Simulation summary

| Crystal | Case | Functional | Remark | Result |
|---|---|---|---|---|
| polar o-HfO$_2$ (100) (bulk Pmn2_1, free-standing slab, 7 cation layers) | orientation given in the axes of a 3.4 × 5.1 × 3.8 Å cell, both faces clean | r2SCAN+rVV10 | not checked against measurements; it may have no barrier to the lower form; only metastable | average nearest-neighbour bond length in cation plane 1 counted inwards from the surface (mean of upper and lower faces) 2.045 Å; average nearest-neighbour bond length in cation plane 2 counted inwards from the surface (mean of upper and lower faces) 2.134 Å; average nearest-neighbour bond length in cation plane 3 counted inwards from the surface (mean of upper and lower faces) 2.120 Å; average nearest-neighbour bond length in cation plane 4 counted inwards from the surface (mean of upper and lower faces) 2.136 Å |
| gaseous Sr(C5Me5)2 | name: bis(pentamethylcyclopentadienyl)strontium | ωB97M-V//ωB97X-D3(BJ) | not checked against measurements; more diffuse functions might bind the anion more | AEA 0.15 eV; vertical detachment energy (VDE) of the anion 0.18 eV |
| substitutional Sn at a site 0.7 Å below the Ru(10-10) surface | tin relaxes away from the ideal site | rev-vdW-DF2 | - | Sn z-coordinate relative to the top atoms of the clean slab (positive towards vacuum) 0.55 Å; off-center displacement of Sn 1.24 Å; nearest-neighbor Sn–Ru distance 2.68 Å; net charge on tin (Bader partitioning) 0.38 e; largest atomic displacement in the host lattice 0.09 Å |
| bare Pnma-NiSi(010) (shortest cell edge along b) | surface Ni atom (bonded to 4 Si, and to I of the adsorbate; level with the adsorbate-free surface's top heavy atom; one of 4 alike) beside reacted SiI4 (split into I2Si (on Ni and Si) and 2 × I (on Ni and Si)), adsorption density 0.89 nm⁻² | RPBE ΔSCF on r2SCAN+rVV10 geometries | its lab check passed, but had no case like this; the thin slab distorts; the surface is metastable, as it has a lower form; other products may be lower | Ni 2p3/2 binding energy shift relative to the substrate peak -0.85 eV |
| In-Ga-Zn oxide (amorphous, 2:2:1 metal atomic ratio) | O atom (neighbours Ga at 1.89 Å (which has 4 O), In at 2.12 Å (6 O), In at 2.31 Å (5 O)), defect-free, melt-quenched sample 1, broadened by 1 eV, energy scale aligned to the experimental peak of ZnO | r2SCAN with a full core hole | not checked against measurements; a learned potential made the glass | O K-edge XAS peak cross-section (1st of 2 peaks) 1.36 Mb; σ$_{peak}$ (O K-edge, 2nd of 2 peaks) 0.88 Mb |
| HfO$_2$ in the polar orthorhombic Pca2_1 structure with Gd replacing 12.5% and Ge replacing 6.25% of the cations, charge-balanced by vacancies on 3.12% of the O sites | zero stress, single Hf$_{26}$Gd$_4$Ge$_2$O$_{62}$ SQS, single domain, axis 1 ∥ long axis, axis 3 ∥ P (fluorite reference) | DFT-PBEsol | not checked against measurements | second-order elastic constant C11 317 GPa; second-order elastic constant C22 343 GPa; second-order elastic constant C33 347 GPa; second-order elastic constant C23 116 GPa; second-order elastic constant C13 106 GPa; second-order elastic constant C12 131 GPa |
| BPSG (Si$_{28}$B$_6$P$_4$O$_{75}$ model, Si:B:P = 14:3:2) | reaction P-O + H2O → P-OH + H-O of one molecule with one P-O bond, activated complex at one representative 1.56 Å bond, target P linked to 4 O, leaving-group O linked to 1 P and 1 Si at 151° to that bond | r2SCAN+rVV10 | the glass is a bond-switching model; other bonds change too; the highest of 2 saddles; the H passes by way of another atom; a higher saddle may lie on the way | partial-Hessian imaginary frequency (remaining host atoms fixed) 700 cm⁻¹; r(P_attacked–O_leaving) 1.59 Å; distance between the attacked P and the O of the molecule 2.11 Å; O(molecule)–H(transferred) distance 1.37 Å; d(O_leaving–H_transferred) 3.22 Å |
| amorphous Al$_2$O$_3$ with 7.2×10¹⁴ OH/cm² | reaction O-H* + Ti(NMe2)4 → O-Ti(NMe2)3* + HNMe2 (Ti(NMe2)4 = tetrakis(dimethylamido)titanium), 1.11 nm² supercell, gas pressure 10 Pa | transition-state theory on HSE06-D3(BJ)//r2SCAN+rVV10 | r2SCAN+rVV10 missed its lab check on sticking probabilities; one patch of a glass that a learned potential made; other bonds change too; the slab has a lower form | lg(r$_{net}$ / s⁻¹) per site, competing pathways excluded, T = 150 °C 4.2; lg(r$_{net}$ / s⁻¹) per site, competing pathways excluded, T = 250 °C 3.9; lg(r$_{net}$ / s⁻¹) per site, competing pathways excluded, T = 350 °C 2.4; lg(r$_{net}$ / s⁻¹) per site, competing pathways excluded, T = 450 °C 1.1 |
| a-Si$_3$N$_4$ slab terminated by NH$_2$ (4.3 nm⁻²) and NH (4.3 nm⁻²) | reaction [C3H4F3S]* + MoO2Cl2 → Cl* + [C3H4F3S]MoO2Cl at a full inhibitor layer of CF3C2H4SH (bound by CF3C2H4SH + NH2* → C3H4SF3* + NH3; 3.4 per nm²), less one molecule per cell,, 1.16 nm² surface unit cell | r2SCAN+rVV10 | an unconfirmed saddle; one patch of a glass that a learned potential made; the reference layer relaxed to a lower form; the slab has a lower form | reacting Mo–S bond distance at the saddle point 2.60 Å; reacting Cl–Si bond distance at the saddle point 2.25 Å; reacting Mo–Cl bond distance at the saddle point 2.79 Å; reacting S–Si bond distance at the saddle point 2.82 Å |
| clean Mo(110) | bis(cyclopentadienyl)dihydridomolybdenum adsorbed on a full inhibitor layer of (dimethylamino)trimethylsilane (bound by SiMe3(NMe2) → SiC5H14N* + ½ H2; 2.0 per nm²), 1.54 nm² supercell, gas pressure 10 Pa | transition-state theory on optB88-vdW//r2SCAN+rVV10 | not checked against measurements; it binds more strongly between the inhibitors; rates may be too high at low temperature; with estimated vibrations | log10 of the equilibrium fractional coverage of the molecular (non-dissociated) precursor state at 250 °C, ignoring its reactions -6.5 |
| europium-doped HfO$_2$ in the polar Pca2_1 phase, Eu on 6.25% of cation sites with compensating V_O on 1.56% of O sites | σ = 0, single SQS configuration, Hf$_{30}$Eu$_2$O$_{63}$ | hybrid DFT (HSE06) | not checked against measurements; 4f levels left out | theoretical electronic band gap (counting any defect levels) 4.98 eV |
| gas-phase ion-pair formation e⁻ + ScMe2 → ScMe⁺ + CH3⁻ + e⁻ | - | ωB97M-V//ωB97X-D3(BJ) | not checked against measurements | thermodynamic threshold (T = 0 K) 8.60 eV |